Relaxed structures from a DFT study of the ligand transfer F* + Al(C2H5)3 → C2H5* + AlF(C2H5)2, which hands C2H5 to a top Al atom (originally bonded to 6 F) on α-AlF3(01-12) at its sixfold site

They can include metastable forms and reference structures, such as a clean host or a free molecule. Learned potentials proposed many of the starting structures, and made any amorphous part.

A slab (Al49C6F144H15), relaxed in r2SCAN+rVV10 with the first 56 atoms held:
214
Lattice="13.872 0 0 0.5614 13.8607 0 0 0 27.5" pbc="T T F"
F 6.68 0.451 6
F 13.616 0.451 6.001
F 3.353 3.916 6
F 10.285 3.914 6.001
F 6.958 7.379 6.001
F 13.898 7.383 6
F 3.633 10.847 6
F 10.57 10.849 6
F 1.965 0.369 7.363
F 8.901 0.369 7.363
F 3.991 1.794 7.396
F 10.927 1.794 7.397
F 5.574 3.834 7.363
F 12.509 3.834 7.362
F 0.663 5.26 7.395
F 7.6 5.259 7.396
F 2.246 7.3 7.363
F 9.181 7.299 7.362
F 4.272 8.725 7.396
F 11.207 8.725 7.395
F 5.854 10.765 7.363
F 12.791 10.765 7.363
F 0.944 12.19 7.396
F 7.88 12.19 7.396
Al 0.153 0.141 7.579
Al 7.089 0.141 7.579
Al 3.762 3.606 7.579
Al 10.697 3.606 7.58
Al 0.434 7.072 7.579
Al 7.37 7.071 7.579
Al 4.042 10.536 7.579
Al 10.978 10.537 7.579
Al 3.605 0.18 7.966
Al 10.541 0.18 7.967
Al 0.277 3.646 7.966
Al 7.214 3.645 7.967
Al 3.886 7.111 7.966
Al 10.822 7.111 7.965
Al 0.559 10.576 7.966
Al 7.494 10.576 7.966
F 6.93 1.913 8.076
F 13.866 1.913 8.076
F 2.002 3.298 8.083
F 8.938 3.297 8.086
F 3.603 5.378 8.076
F 10.539 5.378 8.075
F 5.611 6.763 8.085
F 12.546 6.763 8.082
F 7.211 8.843 8.075
F 14.147 8.843 8.077
F 2.283 10.227 8.084
F 9.219 10.228 8.083
F 3.883 12.308 8.076
F 10.819 12.308 8.077
F 5.891 13.693 8.084
F 12.827 13.693 8.084
F 4.139 3.339 9.424
F 11.075 3.342 9.42
F 0.815 6.795 9.414
F 7.747 6.806 9.425
F 4.429 10.264 9.419
F 11.346 10.278 9.443
F 8.024 13.734 9.417
F 1.07 13.751 9.463
F 3.3 0.603 9.615
F 10.248 0.606 9.614
F 6.892 4.074 9.613
F 13.835 4.055 9.617
F 3.576 7.534 9.616
F 10.507 7.536 9.614
F 7.197 10.998 9.619
F 14.111 11.011 9.606
F 0.956 8.938 10.847
F 5.457 0.604 10.874
F 0.664 2.007 10.931
F 7.596 2.021 10.876
F 2.126 4.058 10.875
F 9.057 4.071 10.865
F 4.272 5.479 10.886
F 11.21 5.485 10.874
F 5.739 7.529 10.884
F 12.674 7.526 10.871
F 7.89 8.947 10.885
F 2.42 10.987 10.86
F 9.356 10.999 10.927
F 4.578 12.405 10.879
F 11.493 12.407 10.903
F 12.401 0.596 10.968
Al 7.202 0.278 11.133
Al 3.875 3.737 11.141
Al 10.809 3.747 11.134
Al 0.553 7.202 11.125
Al 7.492 7.208 11.142
Al 4.171 10.67 11.133
Al 0.285 0.267 11.227
Al 11.109 10.67 11.183
Al 10.669 0.283 11.343
Al 7.347 3.749 11.347
Al 0.704 10.667 11.315
Al 3.75 0.275 11.352
Al 0.41 3.739 11.354
Al 4.025 7.208 11.35
Al 10.961 7.21 11.35
Al 7.638 10.677 11.357
F 3.495 2.038 11.618
F 10.412 2.053 11.599
F 5.594 3.424 11.613
F 12.523 3.43 11.615
F 7.099 5.512 11.616
F 14.037 5.509 11.604
F 2.27 6.887 11.61
F 9.207 6.883 11.614
F 3.777 8.972 11.615
F 10.713 8.966 11.623
F 5.883 10.343 11.611
F 12.835 10.33 11.607
F 7.373 12.44 11.615
F 14.33 12.41 11.637
F 2.58 13.782 11.606
F 9.471 13.818 11.581
F 6.906 0.745 12.873
F 3.567 4.2 12.88
F 10.486 4.227 12.864
F 7.19 7.674 12.883
F 14.12 7.679 12.859
F 3.861 11.134 12.872
F 10.859 11.094 12.942
F 0.091 0.669 12.982
F 1.12 10.347 13.027
F 4.153 0.008 13.073
F 10.961 0.009 13.052
F 0.808 3.493 13.066
F 7.736 3.477 13.067
F 4.415 6.932 13.071
F 11.348 6.935 13.072
F 8.013 10.398 13.075
F 2.158 0.648 14.444
F 4.281 2.147 14.446
F 11.181 2.16 14.361
F 5.719 4.119 14.41
F 12.646 4.131 14.399
F 0.962 5.604 14.373
F 7.877 5.614 14.413
F 2.403 7.57 14.41
F 4.574 9.068 14.399
F 11.517 9.057 14.43
F 6.019 11.041 14.427
F 12.996 11.044 14.437
F 1.246 12.467 14.44
F 8.167 12.543 14.399
Al 7.297 0.417 14.523
F 9.029 0.67 14.483
Al 3.977 3.881 14.529
Al 10.907 3.889 14.507
Al 0.663 7.324 14.497
Al 7.595 7.35 14.532
F 9.34 7.574 14.453
Al 4.286 10.802 14.516
Al 11.231 10.798 14.642
Al 0.419 0.385 14.755
Al 0.877 10.741 14.797
F 12.549 0.025 14.888
Al 3.892 0.392 14.915
Al 10.8 0.41 14.865
Al 0.54 3.871 14.891
Al 7.48 3.866 14.906
Al 4.17 7.326 14.908
Al 11.113 7.323 14.917
Al 7.785 10.797 14.909
F 5.685 0.064 15.094
F 0.194 2.113 15.094
F 7.143 2.07 15.119
F 2.35 3.554 15.104
F 9.281 3.557 15.093
F 3.848 5.531 15.137
F 10.777 5.529 15.13
F 5.966 7.016 15.104
F 12.919 6.998 15.086
F 0.526 8.978 15.099
F 7.452 8.994 15.14
F 2.651 10.439 15.068
F 9.562 10.455 15.086
F 4.124 12.439 15.13
F 11.028 12.481 15.119
F 3.661 0.763 16.522
F 10.651 0.853 16.468
F 0.261 4.335 16.468
F 7.191 4.282 16.49
F 10.863 7.719 16.514
F 3.866 7.769 16.483
H 12.059 10.516 16.494
F 0.653 11.025 16.494
F 7.508 11.228 16.493
H 1.882 13.383 16.468
H 13.46 0.227 16.651
C 1.097 13.807 17.116
H 10.56 10.804 17.449
H 1.38 1.96 17.474
C 11.648 10.726 17.515
H 3.07 10.395 17.801
H 11.862 12.859 17.756
C 1.07 1.063 18.012
H 11.87 9.786 18.023
Al 14.301 12.095 18.01
H 3.474 12.094 18.09
C 12.321 11.947 18.152
H 1.932 0.712 18.577
C 3.122 11.174 18.57
H 0.3 1.364 18.724
H 12.038 11.937 19.212
H 3.905 10.866 19.269
C 1.757 11.371 19.254
H 1.429 10.424 19.697
H 1.876 12.054 20.104

A slab (Al49C6F144H15), relaxed in r2SCAN+rVV10 with the first 56 atoms held:
214
Lattice="13.872 0 0 0.5614 13.8607 0 0 0 27.5" pbc="T T F"
F 6.68 0.451 6
F 13.616 0.451 6.001
F 3.353 3.916 6
F 10.285 3.914 6.001
F 6.958 7.379 6.001
F 13.898 7.383 6
F 3.633 10.847 6
F 10.57 10.849 6
F 1.965 0.369 7.363
F 8.901 0.369 7.363
F 3.991 1.794 7.396
F 10.927 1.794 7.397
F 5.574 3.834 7.363
F 12.509 3.834 7.362
F 0.663 5.26 7.395
F 7.6 5.259 7.396
F 2.246 7.3 7.363
F 9.181 7.299 7.362
F 4.272 8.725 7.396
F 11.207 8.725 7.395
F 5.854 10.765 7.363
F 12.791 10.765 7.363
F 0.944 12.19 7.396
F 7.88 12.19 7.396
Al 0.153 0.141 7.579
Al 7.089 0.141 7.579
Al 3.762 3.606 7.579
Al 10.697 3.606 7.58
Al 0.434 7.072 7.579
Al 7.37 7.071 7.579
Al 4.042 10.536 7.579
Al 10.978 10.537 7.579
Al 3.605 0.18 7.966
Al 10.541 0.18 7.967
Al 0.277 3.646 7.966
Al 7.214 3.645 7.967
Al 3.886 7.111 7.966
Al 10.822 7.111 7.965
Al 0.559 10.576 7.966
Al 7.494 10.576 7.966
F 6.93 1.913 8.076
F 13.866 1.913 8.076
F 2.002 3.298 8.083
F 8.938 3.297 8.086
F 3.603 5.378 8.076
F 10.539 5.378 8.075
F 5.611 6.763 8.085
F 12.546 6.763 8.082
F 7.211 8.843 8.075
F 14.147 8.843 8.077
F 2.283 10.227 8.084
F 9.219 10.228 8.083
F 3.883 12.308 8.076
F 10.819 12.308 8.077
F 5.891 13.693 8.084
F 12.827 13.693 8.084
F 4.139 3.338 9.424
F 11.075 3.342 9.42
F 0.815 6.796 9.416
F 7.748 6.806 9.424
F 4.428 10.264 9.418
F 11.346 10.279 9.444
F 8.025 13.735 9.418
F 1.072 13.751 9.461
F 3.298 0.603 9.615
F 10.246 0.606 9.614
F 6.894 4.073 9.613
F 13.836 4.055 9.618
F 3.573 7.535 9.615
F 10.507 7.536 9.614
F 7.196 10.999 9.618
F 14.113 11.008 9.608
F 5.457 0.603 10.873
F 0.664 2.008 10.934
F 7.597 2.02 10.877
F 2.126 4.058 10.876
F 9.058 4.071 10.868
F 4.272 5.479 10.883
F 11.211 5.484 10.872
F 5.738 7.528 10.879
F 12.675 7.527 10.871
F 0.957 8.938 10.855
F 7.888 8.947 10.883
F 2.419 10.987 10.861
F 9.356 10.999 10.929
F 4.576 12.405 10.877
F 11.494 12.408 10.902
F 12.401 0.597 10.959
Al 7.203 0.278 11.133
Al 3.876 3.737 11.14
Al 10.811 3.746 11.135
Al 0.553 7.202 11.128
Al 7.491 7.209 11.14
Al 4.17 10.67 11.132
Al 0.284 0.267 11.222
Al 11.109 10.67 11.185
Al 10.671 0.283 11.343
Al 7.348 3.748 11.347
Al 4.024 7.208 11.348
Al 10.961 7.21 11.349
Al 0.704 10.667 11.319
Al 3.749 0.275 11.35
Al 0.411 3.74 11.355
Al 7.637 10.677 11.356
F 3.495 2.039 11.618
F 10.413 2.052 11.6
F 5.595 3.423 11.612
F 12.525 3.43 11.616
F 7.099 5.511 11.615
F 14.036 5.51 11.604
F 2.27 6.886 11.61
F 9.207 6.884 11.613
F 3.776 8.972 11.614
F 10.713 8.965 11.624
F 5.882 10.344 11.609
F 12.836 10.329 11.608
F 7.373 12.44 11.613
F 14.329 12.41 11.636
F 2.577 13.785 11.607
F 9.473 13.818 11.585
F 6.902 0.744 12.872
F 3.57 4.203 12.878
F 10.492 4.227 12.866
F 7.183 7.673 12.878
F 14.118 7.675 12.865
F 3.858 11.136 12.871
F 10.864 11.097 12.941
F 0.078 0.667 12.978
F 1.123 10.353 13.034
F 4.149 0.004 13.071
F 10.979 0.011 13.051
F 0.806 3.498 13.068
F 7.737 3.477 13.067
F 4.413 6.932 13.069
F 11.354 6.928 13.069
F 8.006 10.399 13.074
F 2.152 0.645 14.443
F 4.282 2.146 14.432
F 11.191 2.162 14.358
F 5.722 4.116 14.413
F 12.65 4.135 14.416
F 0.956 5.605 14.391
F 7.878 5.612 14.413
F 2.4 7.57 14.412
F 9.337 7.574 14.424
F 4.569 9.069 14.393
F 11.52 9.056 14.411
F 6.018 11.039 14.435
F 12.999 11.049 14.438
F 1.248 12.473 14.447
F 8.165 12.543 14.407
Al 7.299 0.417 14.522
F 9.031 0.67 14.46
Al 3.98 3.88 14.526
Al 10.91 3.891 14.51
Al 0.658 7.327 14.506
Al 7.594 7.348 14.526
Al 4.284 10.803 14.513
Al 11.233 10.797 14.646
Al 0.412 0.387 14.741
Al 0.877 10.746 14.808
F 12.553 0.022 14.914
Al 3.891 0.394 14.911
Al 10.801 0.411 14.861
Al 0.547 3.868 14.897
Al 7.484 3.865 14.907
Al 4.169 7.325 14.905
Al 11.105 7.329 14.907
Al 7.787 10.792 14.908
F 5.684 0.067 15.092
F 0.198 2.109 15.091
F 7.149 2.068 15.122
F 2.355 3.551 15.098
F 9.285 3.556 15.094
F 3.849 5.529 15.134
F 10.776 5.534 15.13
F 5.965 7.015 15.097
F 12.912 7.006 15.098
F 0.527 8.982 15.108
F 7.453 8.99 15.136
F 2.654 10.445 15.084
F 9.56 10.45 15.068
F 4.125 12.44 15.132
F 11.024 12.484 15.111
F 3.655 0.778 16.513
F 10.628 0.868 16.458
F 0.284 4.305 16.483
F 7.196 4.282 16.491
F 10.823 7.746 16.494
F 3.87 7.769 16.48
H 12.038 10.469 16.454
F 0.651 11.042 16.503
F 7.522 11.211 16.497
H 1.803 13.459 16.467
H 13.442 0.388 16.726
C 1.042 13.845 17.176
H 10.508 10.752 17.37
C 11.596 10.702 17.459
H 1.412 1.946 17.584
H 11.759 12.843 17.674
H 11.828 9.776 17.988
Al 14.215 12.124 18.006
C 1.108 1.032 18.098
C 12.234 11.946 18.082
H 1.988 0.628 18.595
H 1.215 9.22 18.71
H 0.388 1.319 18.867
H 2.527 11.365 19.086
H 11.941 11.94 19.14
C 1.469 11.293 19.373
C 1.101 9.82 19.618
H 13.933 9.715 19.942
H 1.399 11.848 20.317
H 1.723 9.35 20.384

A slab (Al49C6F144H15), relaxed in r2SCAN+rVV10 with the first 56 atoms held:
214
Lattice="13.872 0 0 0.5614 13.8607 0 0 0 27.5" pbc="T T F"
F 6.68 0.451 6
F 13.616 0.451 6.001
F 3.353 3.916 6
F 10.285 3.914 6.001
F 6.958 7.379 6.001
F 13.898 7.383 6
F 3.633 10.847 6
F 10.57 10.849 6
F 1.965 0.369 7.363
F 8.901 0.369 7.363
F 3.991 1.794 7.396
F 10.927 1.794 7.397
F 5.574 3.834 7.363
F 12.509 3.834 7.362
F 0.663 5.26 7.395
F 7.6 5.259 7.396
F 2.246 7.3 7.363
F 9.181 7.299 7.362
F 4.272 8.725 7.396
F 11.207 8.725 7.395
F 5.854 10.765 7.363
F 12.791 10.765 7.363
F 0.944 12.19 7.396
F 7.88 12.19 7.396
Al 0.153 0.141 7.579
Al 7.089 0.141 7.579
Al 3.762 3.606 7.579
Al 10.697 3.606 7.58
Al 0.434 7.072 7.579
Al 7.37 7.071 7.579
Al 4.042 10.536 7.579
Al 10.978 10.537 7.579
Al 3.605 0.18 7.966
Al 10.541 0.18 7.967
Al 0.277 3.646 7.966
Al 7.214 3.645 7.967
Al 3.886 7.111 7.966
Al 10.822 7.111 7.965
Al 0.559 10.576 7.966
Al 7.494 10.576 7.966
F 6.93 1.913 8.076
F 13.866 1.913 8.076
F 2.002 3.298 8.083
F 8.938 3.297 8.086
F 3.603 5.378 8.076
F 10.539 5.378 8.075
F 5.611 6.763 8.085
F 12.546 6.763 8.082
F 7.211 8.843 8.075
F 14.147 8.843 8.077
F 2.283 10.227 8.084
F 9.219 10.228 8.083
F 3.883 12.308 8.076
F 10.819 12.308 8.077
F 5.891 13.693 8.084
F 12.827 13.693 8.084
F 4.14 3.339 9.422
F 11.076 3.34 9.421
F 0.813 6.799 9.42
F 7.748 6.805 9.422
F 4.424 10.266 9.419
F 11.344 10.281 9.447
F 1.082 13.744 9.445
F 8.028 13.736 9.421
F 3.295 0.604 9.615
F 10.239 0.598 9.618
F 6.897 4.071 9.614
F 13.836 4.06 9.616
F 3.571 7.535 9.615
F 10.511 7.534 9.615
F 7.195 11.002 9.616
F 14.114 11.005 9.609
F 5.457 0.601 10.873
F 12.399 0.595 10.919
F 0.665 2.01 10.918
F 7.6 2.019 10.879
F 2.128 4.06 10.872
F 9.061 4.067 10.873
F 4.273 5.481 10.881
F 11.212 5.481 10.875
F 5.737 7.528 10.878
F 12.676 7.528 10.879
F 0.958 8.939 10.862
F 7.886 8.947 10.879
F 2.415 10.99 10.866
F 9.354 10.998 10.932
F 4.565 12.408 10.879
F 11.495 12.407 10.914
Al 7.207 0.278 11.138
Al 3.878 3.739 11.138
Al 10.814 3.743 11.137
Al 0.554 7.204 11.135
Al 7.491 7.208 11.138
Al 4.165 10.671 11.134
Al 0.278 0.269 11.187
Al 11.107 10.668 11.191
Al 3.747 0.277 11.35
Al 7.35 3.747 11.349
Al 4.024 7.21 11.348
Al 0.701 10.667 11.325
Al 10.677 0.281 11.352
Al 0.413 3.743 11.351
Al 10.961 7.207 11.351
Al 7.633 10.677 11.352
F 3.495 2.041 11.616
F 10.422 2.048 11.605
F 5.596 3.423 11.611
F 12.53 3.426 11.614
F 7.099 5.51 11.614
F 14.037 5.511 11.609
F 2.27 6.886 11.612
F 9.206 6.882 11.611
F 3.773 8.973 11.613
F 10.711 8.962 11.626
F 5.877 10.348 11.604
F 12.835 10.328 11.609
F 7.374 12.442 11.612
F 14.327 12.417 11.624
F 2.566 13.799 11.61
F 9.481 13.82 11.605
F 6.899 0.746 12.874
F 13.889 0.684 12.938
F 3.571 4.206 12.874
F 10.5 4.214 12.87
F 7.182 7.673 12.873
F 14.124 7.677 12.877
F 3.855 11.134 12.875
F 10.866 11.094 12.944
F 1.114 10.364 13.042
F 4.148 0.002 13.067
F 11.041 0.026 13.065
F 0.813 3.5 13.064
F 7.738 3.473 13.068
F 4.408 6.939 13.069
F 11.355 6.92 13.069
F 7.986 10.399 13.069
F 2.142 0.646 14.407
F 9.043 0.663 14.432
F 4.276 2.144 14.416
F 11.209 2.157 14.395
F 5.723 4.108 14.416
F 12.658 4.134 14.406
F 0.953 5.613 14.411
F 7.881 5.609 14.405
F 2.398 7.579 14.429
F 9.335 7.571 14.415
F 11.514 9.049 14.403
F 4.555 9.074 14.409
F 6.007 11.042 14.44
F 12.99 11.049 14.438
F 1.243 12.496 14.408
F 8.157 12.544 14.409
Al 7.306 0.419 14.523
Al 3.981 3.879 14.522
Al 10.917 3.888 14.517
Al 0.658 7.342 14.523
Al 7.594 7.346 14.521
Al 4.273 10.809 14.521
Al 0.4 0.399 14.646
Al 11.226 10.789 14.657
Al 0.864 10.77 14.822
Al 3.886 0.398 14.905
Al 10.812 0.407 14.886
Al 0.55 3.869 14.896
Al 7.489 3.866 14.909
Al 4.171 7.322 14.907
Al 11.101 7.327 14.905
Al 7.774 10.79 14.903
F 12.589 0.049 15.04
F 9.542 10.444 15.03
F 5.682 0.081 15.094
F 0.209 2.097 15.072
F 7.165 2.067 15.129
F 2.355 3.55 15.095
F 9.289 3.555 15.092
F 3.847 5.527 15.124
F 10.783 5.53 15.131
F 5.965 7.008 15.086
F 12.91 7.016 15.108
F 0.527 9.001 15.133
F 7.444 8.986 15.131
F 2.64 10.466 15.091
F 4.12 12.451 15.131
F 11.032 12.485 15.1
H 11.937 10.378 16.446
H 1.538 13.723 16.426
F 3.625 0.8 16.499
F 10.576 0.846 16.477
F 0.273 4.274 16.486
F 7.196 4.296 16.487
F 3.893 7.741 16.491
F 10.804 7.734 16.491
F 0.632 11.163 16.485
F 7.526 11.205 16.495
H 13.461 0.729 17.219
H 10.354 10.856 17.203
C 0.618 0.394 17.353
H 1.272 1.263 17.441
C 11.411 10.667 17.4
H 11.896 12.76 17.618
H 2.444 9.399 17.747
H 11.467 9.716 17.932
C 12.143 11.808 18.098
Al 14.102 11.572 18.307
C 1.305 13.235 18.483
H 2.366 13.003 18.632
C 2.34 9.596 18.817
H 14.111 9.097 18.976
H 3.03 10.41 19.059
H 11.703 11.89 19.101
C 0.894 9.951 19.197
H 2.712 8.702 19.326
H 0.995 13.749 19.402
H 0.825 10.074 20.285

A slab (Al48C2F143H5), relaxed in r2SCAN+rVV10 with the first 56 atoms held:
198
Lattice="13.872 0 0 0.5614 13.8607 0 0 0 27.5" pbc="T T F"
F 6.68 0.451 6
F 13.616 0.451 6.001
F 3.353 3.916 6
F 10.285 3.914 6.001
F 6.958 7.379 6.001
F 13.898 7.383 6
F 3.633 10.847 6
F 10.57 10.849 6
F 1.965 0.369 7.363
F 8.901 0.369 7.363
F 3.991 1.794 7.396
F 10.927 1.794 7.397
F 5.574 3.834 7.363
F 12.509 3.834 7.362
F 0.663 5.26 7.395
F 7.6 5.259 7.396
F 2.246 7.3 7.363
F 9.181 7.299 7.362
F 4.272 8.725 7.396
F 11.207 8.725 7.395
F 5.854 10.765 7.363
F 12.791 10.765 7.363
F 0.944 12.19 7.396
F 7.88 12.19 7.396
Al 0.153 0.141 7.579
Al 7.089 0.141 7.579
Al 3.762 3.606 7.579
Al 10.697 3.606 7.58
Al 0.434 7.072 7.579
Al 7.37 7.071 7.579
Al 4.042 10.536 7.579
Al 10.978 10.537 7.579
Al 3.605 0.18 7.966
Al 10.541 0.18 7.967
Al 0.277 3.646 7.966
Al 7.214 3.645 7.967
Al 3.886 7.111 7.966
Al 10.822 7.111 7.965
Al 0.559 10.576 7.966
Al 7.494 10.576 7.966
F 6.93 1.913 8.076
F 13.866 1.913 8.076
F 2.002 3.298 8.083
F 8.938 3.297 8.086
F 3.603 5.378 8.076
F 10.539 5.378 8.075
F 5.611 6.763 8.085
F 12.546 6.763 8.082
F 7.211 8.843 8.075
F 14.147 8.843 8.077
F 2.283 10.227 8.084
F 9.219 10.228 8.083
F 3.883 12.308 8.076
F 10.819 12.308 8.077
F 5.891 13.693 8.084
F 12.827 13.693 8.084
F 4.137 3.341 9.42
F 0.816 6.803 9.42
F 7.744 6.812 9.422
F 4.425 10.272 9.424
F 11.365 10.262 9.417
F 1.095 13.724 9.431
F 8.014 13.74 9.434
F 11.052 3.368 9.469
F 3.293 0.592 9.621
F 10.247 0.586 9.621
F 6.916 4.069 9.616
F 13.852 4.067 9.617
F 3.568 7.544 9.615
F 10.513 7.524 9.617
F 7.176 10.993 9.616
F 14.079 11.044 9.584
F 0.951 8.955 10.829
F 2.409 10.996 10.841
F 5.449 0.59 10.897
F 12.409 0.579 10.898
F 0.682 1.999 10.901
F 7.596 2.012 10.908
F 2.132 4.069 10.863
F 9.07 4.073 10.942
F 4.268 5.495 10.884
F 11.215 5.481 10.938
F 5.728 7.548 10.879
F 12.681 7.538 10.872
F 7.876 8.951 10.875
F 9.352 10.995 10.892
F 4.551 12.407 10.912
F 11.51 12.394 10.866
Al 0.276 0.276 11.15
Al 3.878 3.747 11.136
Al 0.548 7.204 11.132
Al 7.485 7.21 11.14
Al 4.165 10.673 11.136
Al 11.102 10.67 11.128
Al 7.211 0.274 11.17
Al 0.69 10.679 11.246
Al 10.82 3.736 11.258
Al 7.633 10.674 11.348
Al 3.744 0.288 11.362
Al 10.683 0.268 11.374
Al 0.419 3.742 11.357
Al 7.353 3.751 11.353
Al 4.022 7.217 11.35
Al 10.959 7.203 11.352
F 3.486 2.044 11.619
F 10.426 2.014 11.625
F 5.588 3.427 11.59
F 12.562 3.394 11.604
F 7.08 5.524 11.6
F 14.045 5.518 11.622
F 2.264 6.909 11.616
F 9.2 6.904 11.618
F 3.758 8.986 11.617
F 10.716 8.98 11.594
F 12.84 10.341 11.606
F 5.868 10.352 11.63
F 7.371 12.423 11.609
F 14.34 12.414 11.626
F 2.553 13.803 11.62
F 9.488 13.784 11.599
F 6.876 0.684 12.904
F 13.852 0.653 12.927
F 3.574 4.216 12.868
F 7.164 7.688 12.873
F 14.143 7.757 12.875
F 3.793 11.125 12.898
F 10.872 11.126 12.879
F 0.867 3.436 13.045
F 10.59 4.143 12.99
F 1.108 10.393 12.988
F 4.096 0.003 13.097
F 7.692 3.509 13.058
F 4.394 6.974 13.082
F 11.385 6.996 13.056
F 8.034 10.384 13.063
F 11.665 13.797 13.064
F 9.043 0.673 14.243
F 11.227 2.081 14.307
F 12.746 4.175 14.286
F 1.004 5.636 14.263
F 11.558 9.101 14.336
F 4.249 2.139 14.431
F 5.701 4.14 14.405
F 7.866 5.647 14.43
F 2.395 7.63 14.45
F 9.331 7.645 14.394
F 6.011 11.047 14.377
F 8.173 12.516 14.373
F 2.075 0.549 14.484
Al 3.977 3.892 14.52
Al 0.671 7.323 14.505
Al 7.597 7.369 14.518
F 4.509 9.106 14.454
Al 4.288 10.83 14.527
Al 11.186 10.79 14.538
Al 7.341 0.412 14.583
Al 0.331 0.473 14.601
Al 0.892 10.714 14.671
F 1.143 12.472 14.734
Al 11.014 3.837 14.816
F 13.021 11.004 14.76
Al 3.899 0.405 14.931
Al 10.749 0.472 14.939
Al 0.538 3.922 14.874
Al 7.499 3.875 14.891
Al 4.167 7.325 14.933
Al 11.1 7.335 14.881
Al 7.779 10.801 14.89
F 7.097 2.089 15.042
F 9.233 3.538 15.031
F 5.68 0.059 15.115
F 2.356 3.561 15.072
F 3.829 5.549 15.13
F 10.752 5.625 15.053
F 5.955 7.055 15.098
F 12.943 7.062 15.104
F 7.434 9.014 15.13
F 9.571 10.443 15.098
F 11.075 12.419 15.082
F 12.609 0.114 15.197
F 0.253 2.115 15.167
F 0.574 9.048 15.185
F 2.587 10.524 15.16
F 4.133 12.437 15.171
F 11.443 3.529 16.4
F 0.406 4.498 16.425
F 10.868 7.91 16.43
F 3.582 0.785 16.518
F 7.151 4.257 16.477
F 3.864 7.769 16.509
F 7.474 11.232 16.469
H 8.759 13.568 16.455
C 10.194 0.638 16.815
H 8.17 1.454 16.936
C 8.685 0.503 17.071
H 10.528 1.586 17.242
H 11.277 13.719 17.383
H 8.433 0.169 18.08
